{"compound": "In2HfSiO7", "space_group": "Cm", "system": "ε_[001] = +0.8%, uniaxial", "method": "r2SCAN", "E_strain [meV/atom]": 0.244, "axial stress under uniaxial loading (tensile positive) [GPa]": 0.869}
{"compound": "In2O3", "space_group": "Cmc21", "system": "-3% (001) biaxial strain", "method": "PBEsol", "E_strain [meV/atom]": 10.36, "mean biaxial stress (tension positive) [GPa]": -2.775}
{"compound": "Si", "space_group": "Ia-3", "system": "ε_[110] = +1.5%, uniaxial", "method": "PBEsol", "E_strain [meV/atom]": 1.949, "axial stress under uniaxial loading (tensile positive) [GPa]": 2.310}
{"compound": "Ta3NbO10", "space_group": "P1", "system": "-3% uniaxial strain along [100]", "method": "PBEsol", "E_strain [meV/atom]": 5.399, "axial stress under uniaxial loading (tensile positive) [GPa]": -4.580}